Crystal; Space group; Functional; Remark; Magnetic moment [μB/atom]
tetragonal Cu1 Mn1 O4 Rb2; I-4; GGA-PBE; -; 0.25
akimotoite (MgSiO₃); R-3; r²SCAN; -; 0.00
tetragonal Cu8 K3 Se8; P4/mmm; r²SCAN+rVV10; -; 0.00
hexagonal Na1 Nb1 Se2; P6₃/mmc; r²SCAN+rVV10; -; 0.00
orthorhombic Cr1 Li2 Ni1 O4; Imma; r²SCAN; the magnetic order is undecided; 0.50
LiMo2NS3; Pm; r²SCAN+rVV10; -; 0.00
tetragonal B4 Eu1 Re4; P4₂2₁2; GGA-PBE; -; 0.73
ZrIrGa2; Cmcm; r²SCAN; -; 0.00
rhombohedral O12 Sc4 Zr3; R3; GGA-PBE; -; 0.00
rhombohedral Ba1 Br3 K1; R-3; r²SCAN+rVV10; -; 0.00
monoclinic Cl6 Cr1 Cs2 V1; C2/m; r²SCAN+U; the magnetic order is undecided; 0.10
trigonal As2 Ca1 O6; P-31m; r²SCAN+rVV10; -; 0.00
rhombohedral B1 Pt9; R3m; r²SCAN; -; 0.00
trigonal Al1 As1 H1 Rb1; P3m1; r²SCAN; -; 0.00
LiAlSi3O8; P-4; r²SCAN; -; 0.00
hexagonal Bi2 K1; P6₃/mmc; r²SCAN; -; 0.00
Heusler Ni₂NbGa; -; r²SCAN; -; 0.00
L21 Au₂MnIn; -; GGA-PBE; -; 1.01
tetragonal Ga1 Ni2 Si3; P-4m2; r²SCAN; -; 0.00
tetragonal Fe2 O9 W2; I4/m; GGA-PBE; -; 0.00
MnCrO3(OH); Pm; r²SCAN+U; -; 0.00
tetragonal Al2 Ni1 Sc2 Si4; I4/mmm; r²SCAN; -; 0.00
monoclinic N3 P2 Rb1 S1; C2/m; r²SCAN+rVV10; -; 0.00
trigonal H3 Li1 Ni2; P-3m1; r²SCAN; -; 0.00
orthorhombic K1 N2 Ta1; Pna2₁; GGA-PBE; -; 0.00
Al4B6O15; R3; r²SCAN0; -; 0.00
zinc blende CdS; -; r²SCAN+rVV10; -; 0.00
orthorhombic B2 Cu2 S5 Zn1; C222₁; r²SCAN; -; 0.00
Pb3TeO4I2; Amm2; r²SCAN; -; 0.00
monoclinic O2 Rb1 Sb1; C2/c; r²SCAN+rVV10; -; 0.00
trigonal Cs₃Bi₂Cl₉; -; r²SCAN; -; 0.00
tetragonal Ba1 N2 Re1; I-42d; r²SCAN; -; 0.00